Computed values

PBEsol+U+V (U and V by linear response) predicts that tetragonal CoCsO2 in I-42d, tetragonal (element: Co) has a highest PBEsol+U+V on-site magnetic moment of 2.70 Bohr magnetons.
PBEsol+U+V (U and V by linear response) predicts that monoclinic VFe3Mn2O8 in C2/m, monoclinic (element: Mn) has a highest PBEsol+U+V on-site magnetic moment of 4.14 Bohr magnetons.